Simulation summary

According to PBE, monoclinic FeRuCo2Ni2 (Pc) (superlattice period 2 + 2) has an average nearest-neighbor distance around Fe (CN = 12) of 2.542 angstrom and an average nearest-neighbor distance around Ru (CN = 12) of 2.553 angstrom.